DFT results

| crystal | system | functional | remark | ¹⁷O QCC (C_Q) [MHz] |
|---|---|---|---|---|
| amorphous InGaZnO4 (cooled at 270 K/ps) | O atom (bonded to 3 In and 1 Ga; 2.92 Å from the defect) at an O vacancy holding two H (charge 0; as two H on metals; the missing O was bonded to 2 In, 1 Ga and 1 Zn; nearest metals Ga at 1.8 Å, In at 2.2 Å, In at 2.3 Å, Zn at 2.3 Å and In at 3.6 Å) | HSE06 on r2SCAN geometries | such values missed their lab check; a learned potential made the glass | 1.93 |
| non-crystalline In–Ga–Zn oxide with [In]:[Ga]:[Zn] = 1:4:1 | O atom (bonded to 2 Ga and 1 Zn; 2.92 Å from the defect) at an O vacancy holding one H (charge -1; as H on metal; the missing O was bonded to 3 Ga; nearest metals Ga at 1.8 Å, Ga at 2.2 Å, Ga at 2.4 Å, Ga at 2.8 Å and Zn at 3.2 Å) | HSE06 on r2SCAN geometries | such values missed their lab check; a learned potential made the glass; it may ionize in a larger cell; metals trap two of the electrons, and in HSE06 such forms are almost never as stable as charge +1 | 5.19 |